DFT results

InGaZnO₄ (amorphous), Ga atom (bonded to 4 O at 1.82 to 1.87 Å), quenched, defect-free, sample ID 2
functional: r2SCAN
remark: such values missed their lab check; a learned potential made the glass
⁷¹Ga C_Q: 25.8 MHz
quadrupolar asymmetry: 0.17

Ga₂O₃ (amorphous), Ga atom (bonded to 5 O; 2.69 Å from the defect) at an O vacancy (charge +2; the missing O was bonded to 3 Ga; nearest metals Ga at 2.2 Å, Ga at 2.3 Å, Ga at 2.7 Å, Ga at 3.3 Å and Ga at 3.8 Å)
functional: r2SCAN
remark: such values missed their lab check; a learned potential made the glass
⁷¹Ga C_Q: -7.8 MHz
quadrupolar asymmetry: 0.56